compound & space group & functional & theoretical min. direct gap [eV] \\
\hline
Mg3WO6 & R3 & HSE06 & 5.02 \\
FeTe & Cmme & HSE06 & 1.13 \\
ordered Ag2Te0.5Se2.5 & P1 & r2SCAN & 0.87 \\
Br4I3Nb3S & P3m1 & rev-vdW-DF2 & 0.75 \\